Calculated properties

formula & space group & case & theory & remark & result \\
\hline
Si3Ge (P-4m2) with Ga on 0.521% of the Si sites (1.9×10²⁰ cm⁻³) & - & ordered alloy, periodic array of neutral dopants, site beside 2 Si and 2 Ge, at the undoped r2SCAN lattice, site symmetry mm2, no spin-orbit coupling & TASK on r²SCAN geometries & not checked against measurements; another form is close in energy, and other methods may prefer it & energy of the electron valley a fraction 0.33 from Γ toward Z, referenced to the CBM, undoped host 0.254 eV; doped-minus-undoped energy of the conduction valley at 0.33 of the way from Γ to Z relative to the conduction band edge 0.000 eV \\
TiSi2(C54)(001), rearranged from the bare surface, at 7.7 adsorbed N per nm² & - & surface unit cell of 1.57 nm² & r²SCAN+rVV10 & a rebuilt layer, which a real surface needn't reach; from a provisional projection & mean N–Ti bond ICOHP for added N coordinated by 2 Si and 1 Ti atoms -4.01 eV; mean nitrogen–titanium bond order ICOBI for newly added nitrogen bonded to 2 silicon and 1 titanium 0.70; average ICOHP per N–Si bond, added N bound to 2 Si and 1 Ti -8.39 eV; mean N-Si bond order ICOBI for added N bonded to 2 Si and 1 Ti 0.84 \\
the transition state of the gas-phase protolysis MoO2(acac)2 + N2H4 → MoO2(NH2NH)(acac) + Hacac & - & singlet path; Hacac: acetylacetone (enol), acac: acetylacetonate & ωB97X-D3(BJ) & - & interatomic distance R(H-O) of the incipient bond 1.03 Å; Mayer bond order of the forming H-O bond 0.81 \\
bare (100)-oriented TiN surface & - & ordered monolayer of the carboxylic acid C19H38O2 (R-COOH → RCOO* + ½ H2, R = octadecyl), coverage 4.48 molecules nm⁻², 2 per surface cell & BEEF-vdW on rev-vdW-DF2 geometries & this kind of calculation missed its lab check; such changes were mostly too negative & work function shift relative to the uncoated surface 0.22 eV \\
zinc-blende GaAs & #216 & Si–vacancy defect pair (Si_As–Va_Ga), charge -1, spin 1/2, about Cs symmetry, nucleus: As with 3 Ga at 2.46 Å, with the most spin & PBEsol on HSE06 geometries & this charge is never the stable one; not a gapped ground state in this method; the isotropic part lacks core polarization; in a test radical the isotropic part was over 25% off the all-electron value & ⁷⁵As isotropic hfcc 162 MHz; ⁷⁵As anisotropic HFCC (A∥ − A_iso)/2 92.1 MHz \\
TaC & Fm-3m & Na migration by the vacancy mechanism, on Ta's site, paired with a vacancy of Ta & DFT-r2SCAN & not checked against measurements & binding energy of the solute–vacancy pair (positive values mean binding) -0.18 eV \\
Ti substituted at the Ni position in non-crystalline Ni50Ta50 & - & unweighted average over sites & RPBE on r²SCAN geometries & not checked against measurements; a learned potential made the glass; some hops end in hardly any well; only 1 site gave a value; sites were chosen for an easy hop of the host's atom & hopping barrier to a neighbouring vacant Ni site 2.59 eV \\
reaction RuCl2(CO)3* + Zn* → RuCl(CO)3* + ZnCl* on Ru(0001) precovered with 15.7 Zn per nm² & - & 1.59 nm² surface supercell & r²SCAN+rVV10//rev-vdW-DF2 & the same calculation in rev-vdW-DF2 missed its lab check on clean surfaces' barriers; the clean surface's cell may differ in width; the clean surface's value is doubtful; it binds differently on the clean surface & difference in gas-referenced transition-state energy between the covered and clean surfaces (covered − clean) 3.42 eV \\
cubic InP & #216 & In antisite on the P site (In_P), charge -1, spin 1/2, about Cs symmetry, nucleus: P with 4 In at 2.56 to 2.57 Å, 4.26 Å from the atom with the most spin, mean of 2 alike & DFT-HSE06 & the isotropic part lacks core polarization & ³¹P principal hyperfine coupling constant (smallest in magnitude) 62.0 MHz; ³¹P hyperfine parameter A_yy (principal value of intermediate magnitude) 64.1 MHz; ³¹P principal hyperfine coupling constant (largest in magnitude) 123 MHz \\
gallium zinc oxide (amorphous, 1 Ga per 1 Zn) & - & O atom (neighbours Ga at 1.79 Å (which has 4 O), Ga at 1.80 Å (4 O)), defect-free cell from quench 8, reconstructed into a lower-energy geometry, 1 eV spectral smearing, energy scale anchored to the experimental peak of ZnO & r²SCAN with a full core hole & not checked against measurements; a learned potential made the glass & O K-edge XANES peak height (absolute cross section, peak 1 of 5) 0.72 Mb; O K-edge absorption cross section at the 2nd of 5 peaks 0.90 Mb; O K-edge XAS peak height (absolute cross section, 3rd of 5 peaks) 0.75 Mb; oxygen K-edge X-ray absorption cross section at peak 4 of 5 0.39 Mb; oxygen K-edge X-ray absorption cross section at peak 5 of 5 0.44 Mb \\
aqueous-phase Si–O bond scission by H3PO4 + H3O⁺ in the SiO2 model cluster Si(OH)2F-OSi(OH)3 & - & associative route in 1 M pre-associated etchant with 3 extra explicit solvent waters & ωB97M-V/SMD//B3LYP-D4 & this method missed its lab check & electronic energy of the hydrogen-transfer transition state (TS2) referenced to the infinitely separated reactants -21.6 kJ mol⁻¹; ΔE_elec of INT2 (adduct) vs. separated reactants -31.7 kJ mol⁻¹; electronic energy of the third transition state (Si–O bond breaking) with respect to the separated reactants -29.4 kJ mol⁻¹ \\
α-cristobalite SiO2(101) with 4.9 single silanols per nm² & - & band of the wag of OH2 bonded to Mg (mixed with the rock of OH2 bonded to Mg; skeletal bend at Si bonded to four O; one mode per cell) at the reacting site before the step Mg-O-H* + Hf(NMe2)4 → Mg-O-Hf(NMe2)3* + HNMe2 (earlier: MgCp2 binds at O-H and loses Cp as CpH, then H2O replaces the grafted group's Cp with OH, releasing CpH), 1.6 nm² cell & DFT-PBEsol & not checked against measurements; other bonds also changed, which the equation doesn't show; rough, from few k-points & IR intensity per cell summed over both in-plane directions 10 km/mol \\